Calculated properties

Crystal, Space group, Functional, Real part ε_1 of the complex permittivity for 633 nm light, Imaginary part of the dielectric constant at a wavelength of 633 nm
Ga3ZrSc2, "Cmmm, No. 65", r²SCAN, -1.6, 26